Simulation summary

[r2SCAN+rVV10] bare CoSi2(111), ending in a Si-Co-Si trilayer, MoCl5 adsorbed on a full inhibitor layer of (dimethylamino)trimethylsilane (bound by SiMe3(NMe2) → SiC5H14N* + H*; 2.7 per nm²), less one molecule per cell,, 1.10 nm² cell (remark: the adsorbed precursor is ionized, so this holds only at about one per cell): shortest adsorbate–surface Cl–Si distance (Cl of the adsorbate, Si of the surface) = 3.49 angstrom, precursor Mo height above the top non-hydrogen atom of the undisturbed layer = -0.5 angstrom, sum of the Bader net atomic charges over the adsorbed molecule = -0.68 e